First-principles data

Q: What does HSE06 give for Li on Ga's site next to Si on Ga's site in wurtzite GaN in P63mc (in its lowest form at each charge) (remark: its two charges lie on unlike sites or axes; not checked against measurements)?
A: The defect level E(+1/0) − E<sub>v</sub>, hydrostatic strain with ΔV/V₀ = -1.5% is 0.238 eV, the defect level E(+1/0) − E<sub>v</sub>, hydrostatic strain with ΔV/V₀ = +1.5% is 0.276 eV, the CTL (+1/0) referenced to the valence band edge, -2% in-plane biaxial strain on (001) is 0.155 eV, the CTL (+1/0) referenced to the valence band edge, +2% in-plane biaxial strain on (001) is 0.241 eV, the (+1/0) charge transition level above the VBM at -1% strain under uniaxial stress along [100], most favorable defect orientation is 0.227 eV and the (+1/0) charge transition level above the VBM at +1% strain under uniaxial stress along [100], most favorable defect orientation is 0.271 eV.